Simulation summary

Task: estimate the MS-PBEl result for In substituting for Ag (11-fold site) in La2Ag3Cu2 (C2/m) (1 in 12) (remark: doubtful: it includes the strain energy of another functional's geometry).
Answer: substitution energy -0.34 eV

Task: estimate the HSE06 result for a Ge substitutional on Si in anticotunnite dimagnesium silicide (1 in 16).
Answer: substitution energy -0.40 eV

Q: What does PBEsol give for a Sn substitutional on Zn in wurtzite-derived Zn₂PN₃ (1 in 12)?
A: The substitution energy is 3.42 eV.

Task: estimate the MACE-MPA-0 (machine-learned potential) result for a Cl substitutional on O in Mg₃ZnO₄ (P4̄3m, #215) (1 in 16).
Answer: substitution energy 2.79 eV

Task: estimate the MACE-MPA-0 (machine-learned potential) result for I substituting for Te (4-fold site) in Pd3Te4 (C2/m) (1 in 16).
Answer: substitution energy 0.37 eV

Task: estimate the HSE06 result for Se substituting for Te in La4SbAs2Te (P2/m) (1 in 4).
Answer: substitution energy -0.62 eV

Task: estimate the PET-OMat-S (machine-learned potential) result for a Hf substitutional on Ca in BaCaZnIn (F4̄3m, #216) (1 in 8).
Answer: substitution energy 1.60 eV

Q: What does WC give for a N substitutional on O in Zr₃Al₂O (P4₁32, #213) (1 in 4) (remark: doubtful: it includes the strain energy of another functional's geometry)?
A: The substitution energy is 1.63 eV.

Task: estimate the MS1 result for a S substitutional on O in SrSiO₃ (strontium metasilicate) (Pm3̄m, #221) (1 in 24) (remark: doubtful: it includes the strain energy of another functional's geometry).
Answer: substitution energy 5.09 eV

Q: What does r2SCAN+SOC give for a Ta substitutional on Nb (next to 4 Ge, 4 Nb, 4 Ni and 1 Si) in Nb₂Ni₂GeSi (P4mm, #99) (1 in 8)?
A: The substitution energy is 0.26 eV.

Task: estimate the PET-OMat-S (machine-learned potential) result for a Mn substitutional on vanadium in VPt₄ (C2/m, #12) (1 in 6).
Answer: substitution energy 0.88 eV

Q: What does LDA give for a Hf substitutional on vanadium in Ta₂VSi₂ (P4/mbm, #127) (1 in 6) (remark: doubtful: it includes the strain energy of another functional's geometry)?
A: The substitution energy is -0.20 eV.

Task: estimate the PBEsol result for a Pd substitutional on Cu in MgTiCu₄In₂ (P4/mmm, #123) (1 in 16).
Answer: substitution energy -1.06 eV

Task: estimate the PBEsol result for In substituting for Sn (site 1 of 4) in Au3CuSn4 (P-3m1) (1 in 24).
Answer: substitution energy -0.02 eV

Q: What does r2SCAN-L give for a Bi substitutional on Si in Nb₃Si₂ (P4/mbm, #127) (1 in 12) (remark: doubtful: it includes the strain energy of another functional's geometry)?
A: The substitution energy is 3.83 eV.

Task: estimate the r2SCAN result for a Cd substitutional on In in Ti₄InN₂S (P6̄m2, #187) (1 in 4).
Answer: substitution energy 0.29 eV